compound & space group & case & method & result & expt. \\
\hline
O$_{6}$PbSrTi$_{2}$ & P4/mmm & -3% (001) biaxial strain & r²SCAN+rVV10 & calculated bandgap 2.1 eV & Pb0.5Sr0.5TiO3 (alloy): optical gap = 3.55 eV (film) \\
Pt4GeV & P-6m2 & -1.2% biaxial strain in the (0001) plane & DFT (r2SCAN) & atomic volume 15 Å3/atom & - \\
AuP$_{2}$SbSe$_{6}$ & C2 & - & r²SCAN+D3(BJ) & calculated bandgap 1.3 eV & - \\
ordered Si$_{0.5}$Ge$_{0.5}$ & Cm & - & DFT (PBEsol) & atomic volume 22 Å3/atom & - \\
BiNa & P4/mmm & - & DFT (PBEsol) & lowest q = 0 optical phonon frequency ν$_{opt}$ (minus sign if imaginary) 101.3 cm^-1 & - \\
CsNiO$_{9}$P$_{3}$ & R3 & - & MACE-MPA-0 (machine-learned potential) & lowest q = 0 optical phonon frequency ν$_{opt}$ (minus sign if imaginary) 30.08 cm^-1 & - \\
Al$_{2}$CaO$_{6}$Zr & R32 & - & rigid-ion Morse (force field) & atomic volume 10 Å3/atom & - \\
Hf2SnSiO8 & I-4m2 & +3% biaxial strain in the (001) plane & DFT-LDA & atomic volume 12 Å3/atom & - \\
Ge3Sb4 & Fd-3m & - & DFT (r2SCAN) & atomic volume 29 Å3/atom & - \\
CsAlO2 & Fd-3m & - & DFT (r2SCAN) & calculated minimum direct band gap 5.324 eV & - \\
Hf2ZrGeO8 & Pmm2 & - & WC & atomic volume 11 Å3/atom & - \\
HgTe$_{4}$Tl$_{2}$ & I$\bar{4}$ & - & PET-OMAD-S (machine-learned potential) & B$_{0}$ 25 GPa & - \\
NbCo3 & Pm-3m & on the lattice of NbIr3 & DFT (PBEsol) & average nearest-neighbor distance ⟨d$_{NN}$⟩ 2.745 Å; average of the 12 shortest interatomic distances from the Co site 2.745 Å & - \\
Se$_{5}$Te & C2 & - & PBE+rVV10L & harmonic average of the effective mass of holes over crystal directions 0.182 m_e & - \\
Ge$_{2}$N$_{4}$Si & I$\bar{4}$2d & - & DFT (PBE) & atomic volume 11 Å3/atom & - \\
Ag$_{2}$O$_{6}$SiTe & R3 & +2.4% (0001) biaxial strain & MACE-MPA-0 (machine-learned potential) & atomic volume 13 Å3/atom & - \\
MoNTa & P4/nmm & under uniaxial strain of +0.8% in the [100] direction & DFT (PBE) & lattice constant c 7.825 Å; density ρ 12.82 g cm⁻³; average nearest-neighbor distance ⟨d$_{NN}$⟩ 2.193 Å; minimum first-shell distance around N 2.181 Å; longest N–neighbour distance in the first coordination sphere 2.267 Å; average transverse strain -0.221 % & unstrained MoNTa (Z phase, filled θ-CuTi type, P4/nmm): a = 3.081, c = 7.8 Å \\
Fe$_{5}$Ni & Cmmm & - & DFT (PBE) & longest Fe–neighbour distance in the first coordination sphere 2.488 Å & - \\
L12 Fe$_{3}$Pt & - & - & DFT-LDA & D(E) averaged from about 0.2 eV below to about 0.2 eV above E$_{F}$ 1.487 states/eV per atom; average band velocity magnitude at E$_{F}$ 3.684 10⁵ m/s; maximum spin magnetic moment on a single atom 0.000 μ_B & ordered moment = 2.7 μB (Cu3Au type, for Fe, 4.2 K, atomically ordered) \\
zinc-blende GaSb & F-43m & on the lattice of AlSb & revTPSS & calculated bandgap 0.0 eV & unstrained GaSb (zincblende, F-43m): band gap = 0.67 eV (300 K) \\
ordered Ga$_{0.5}$Al$_{0.5}$N & Pmn2$_{1}$ & -0.8% (001) biaxial strain & HSE06@PBE & calculated bandgap 4.1 eV & - \\
Al$_{5}$InN$_{6}$ & P$\bar{3}$m1 & shear strain of +1.8% between the [1$\bar{1}$00] and [0001] directions & r²SCANh & calculated minimum direct band gap 4.868 eV & - \\
FeO$_{2}$Zn & P4/mmm & - & AM05 & net spin moment 0.8 μB/atom & - \\
ordered Li$_{2}$Si$_{0.5}$Ge$_{0.5}$O$_{3}$ & Cm & under uniaxial strain of -2.4% in the [001] direction & DFT (PBEsol) & CBM effective mass 0.57 m_e & - \\